At the level of a mean-field microkinetic model on optB88-vdW//rev-vdW-DF2 (worse than guessing on published processes), thermal atomic layer deposition of Rh on Rh(211) using [RhCl(CO)2]2 and SiH4 (doses: 10 Pa for 2 s then 100 Pa for 10 s, with 5 s purges) (remark: this model missed its lab check; every site acts as a step edge in the model; the model has no sink for the precursor's carbon, so any that stays limits growth; some by-products' volatility is assumed; saturation is unsure, as dense layers rebuild the surface; unlimited, CVD-like growth from an endless supply of gas) shows a net Rh loading per cycle at T = 300 °C of 130 atoms/nm² and a net Rh loading per cycle at T = 400 °C of 2100 atoms/nm². According to optB88-vdW on rev-vdW-DF2 geometries, an ordered monolayer of the phosphonic acid C11H25O3P (R-PO(OH)2 → RPO3H* + ½ H2, R = undecyl) on pristine (110) facet of Ta (remark: this kind of calculation missed its lab check) has a packing density with the lowest energy per molecule among 3.72, 4.35 and 5.21 of 3.72 molecules/nm². According to ωB97X-D3(BJ), the association complex formed by WCl5 and Al(C2H5)3 in the gas phase before they exchange ligands to yield W(C2H5)Cl4 and Al(C2H5)2Cl (doublet) has an Al-Cl internuclear distance for the bond formed in going from reactants to products of 2.48 Å and a MBO of the Al–Cl bond that forms in the reaction of 0.34. At the r2SCAN on HSE06 geometries level, Rh on Hf's site in monoclinic HfO2 (P21/c) (charge 0, spin 1/2, about C1 symmetry, nucleus: O with 1 Rh at 2.09 Å and 3 Hf at 2.17 to 2.27 Å, 2.09 Å from the atom with the most spin) (remark: in a test radical the isotropic part was over 25% off the all-electron value) shows a ¹⁷O A_iso of -16.0 MHz and an anisotropic ¹⁷O hyperfine coupling constant b (A∥ = a + 2b) of -8.86 MHz. At the ωB97X-D3(BJ) level, the transition state of the gas-phase abstraction Co(tmeda)Cl2 + O → Co(CH3N(CH2)CH2CH2N(CH3)CH3)Cl2 + OH (quartet path; tmeda: tetramethylethylenediamine) shows an imaginary frequency ν‡ (absolute value) of 1749 cm-1, a cobalt–oxygen interatomic distance for the additional bond joining the reactants of 1.76 Å, an order of the additional cobalt-oxygen bond between the two reacting species from Mayer analysis of 1.08, a Hirshfeld fragment charge (first reactant) of 0.27 e and an excess of spin-up over spin-down electrons on the first reactant's atoms of 2.42. According to HSE, H_i near the amorphous-SiO2/β-Ga2O3(-201) heterointerface (5.2 Å into the β-Ga2O3 from interface 2, bonded to 1 O at charge +1, bonded to 2 Ga at charge -1) (remark: one site in one model; one charge is only metastable; the H stays a proton, with its electrons on the stack's own atoms; this method missed its lab check) has an ε(+1/0) − E_VBM(β-Ga2O3) of 4.60 eV, a transition level below conduction band of β-Ga2O3 (+1/0) of -0.41 eV, a (+1/0) charge transition level above the VBM of amorphous SiO2 of 5.00 eV and a thermodynamic transition level (+1/0), energy below the conduction band minimum of amorphous SiO2 of 2.47 eV. At the RPBE on rescaled r2SCAN geometries level, a substrate-free layer, 0.84 nm thick, parallel to the (100) plane of ScAl (#221) (5 atomic layers, both faces Al-terminated) (remark: not checked against measurements) shows an excess energy with respect to bulk at 0 K with metallic aluminum as the reference for surplus atoms of 0.302 eV/atom and a surface energy per nominal area at 0 K (excess atoms referenced to Al metal) of 1.04 J/m2. At the PBEsol + harmonic transition-state theory on rescaled r2SCAN geometries and vibrations level, migration of the hydrogen interstitial in Ta4N5 (#87) (no tunneling, in the fastest direction, nearly isotropic) (remark: not checked against measurements) shows a base-10 logarithm of the diffusivity D (m²/s) at 100 °C of -31.2, a base-10 logarithm of the diffusivity D (m²/s) at 400 °C of -19.8, a base-10 logarithm of the diffusivity D (m²/s) at 800 °C of -14.5, an effective activation energy of diffusivity, −k_B d(ln D)/d(1/T), at 400 °C of 1.91 eV and a log₁₀[D₀/(m² s⁻¹)] at 400 °C of -5.5. At the r2SCAN-D4/SMD//B3LYP-D4 with 12 explicit outer waters level, the aqueous equilibrium [Sc(H2O)7]³⁺ + C6H5O7³⁻ ⇌ [Sc(C6H5O7)(H2O)4] + 3 H2O (ligand, in any protonation state: citrate) (remark: the same calculation in ωB97M-V/SMD missed its lab check; the method's mean absolute error on like measurements is 2.9 log units) shows a log10 of the association constant at 25 °C of 19.9. According to PBE0-D3(BJ)/SMD//B3LYP-D4 with no outer waters and a literature proton hydration energy, the single-electron reduction of the [TiOCl2(OH)(H2O)2]⁻ anion to the [TiCl2(OH)3(H2O)]²⁻ dianion in aqueous solution (remark: the same calculation in ωB97M-V/SMD missed its lab check; the method's mean absolute error on like measurements is 0.38 V) has a standard electrode potential vs SHE of -1.10 V. At the RPBE-D3//r2SCAN+rVV10 level, W(CO)6 on the bare (10-10) surface of wurtzite ZnO (coverage 0.75 per nm², intact) (remark: not checked against measurements) shows a ΔE_ads (negative means binding) of -0.92 eV. According to HSE, silicon-site aluminum paired with silicon-site magnesium (Al_{Si}–Mg_{Si}) in 4H-SiC (4H polytype, charge 0, spin 3/2, on the hexagonal site of Si and the quasi-cubic site of Si, about Cs symmetry) has a total net spin on aluminum atoms of 0.01 electrons, a total net spin on carbon atoms of 2.75 electrons, a total net spin on magnesium atoms of 0.16 electrons and a total net spin on silicon atoms of 0.08 electrons.